Calculated properties

the reaction SiH3Cl* → SiH2Cl* + H* on Ni-terminated δ-Ni2Si(100) (axes b < a < c) precovered with 13.4 Si per nm², 1.05 nm² cell by r2SCAN+rVV10//rev-vdW-DF2 (remark: the same calculation in rev-vdW-DF2 missed its lab check on clean surfaces' barriers; the surface itself rearranges) => reaction barrier measured from the adsorbed reactant 0.44 eV, Ea,rev (from separately adsorbed products) 2.28 eV, ETS relative to the gas-phase reactant 0.05 eV
decomposition of surface-bound CH3OH to surface-bound CH2OH and H on Ru(0001) with 11.8 coadsorbed F atoms per nm², A = 1.02 nm² by optB88-vdW//rev-vdW-DF2 (remark: the same calculation in rev-vdW-DF2 missed its lab check on clean surfaces' barriers; the barrier may be too high, as the path starts above the reactants' lowest state) => reaction barrier measured from the adsorbed reactant 1.60 eV, transition-state destabilisation relative to the clean surface, both energies referenced to the gas (positive = less stable) 0.12 eV
surface reaction SiBrI2* → SiI2* + Br* over ZrSi2(021), Si-terminated, axes c < a < b by r2SCAN+rVV10//rev-vdW-DF2 (remark: the same calculation in rev-vdW-DF2 missed its lab check) => reaction barrier measured from the adsorbed reactant 0.65 eV
the reaction Ni(iPr-dad)2* → Ni(iPr-dad)* + iPr-dad* on Al/Ni-terminated NiAl(110) precovered with 7.3 CH3 per nm², 1.64 nm² cell, iPr-dad: 1,4-diisopropyl-1,4-diazabutadiene by optB88-vdW//rev-vdW-DF2 (remark: the same calculation in rev-vdW-DF2 missed its lab check on clean surfaces' barriers) => reaction barrier measured from the adsorbed reactant 1.96 eV, ETS relative to the gas-phase reactant 0.90 eV
bond-scission step acac(ad) → CH3C(O)CHC(CH2)O(ad) + H(ad) on the Ir(100) facet, acac: acetylacetonate by r2SCAN+rVV10//rev-vdW-DF2 (remark: the same calculation in rev-vdW-DF2 missed its lab check) => reaction barrier measured from the adsorbed reactant 0.38 eV
scission of surface-bound CHCHCCO into surface-bound CHCHC and CO on Rh(100) by optB88-vdW//rev-vdW-DF2 (remark: the same calculation in rev-vdW-DF2 missed its lab check) => reaction barrier measured from the adsorbed reactant 0.53 eV
surface reaction Ni(CH2CHCH2)2_ad → Ni(CH2CHCH2)(CH2CCH2)_ad + H_ad on Si-terminated NiSi2(111) in the presence of 15.6 coadsorbed Ni per nm², A = 1.15 nm² by RPBE//rev-vdW-DF2 (remark: an adsorbed state may be short-lived) => reaction barrier measured from the adsorbed reactant 1.01 eV
H atom transfer from adsorbed CH3C(CH3)NCHCH2 to the Al-terminated Ni2Al3(10-11) surface, leaving CH3C(CH3)NCHCH* by optB88-vdW//rev-vdW-DF2 (remark: the same calculation in rev-vdW-DF2 missed its lab check) => reaction barrier measured from the adsorbed reactant 1.25 eV, ETS relative to the gas-phase reactant -1.71 eV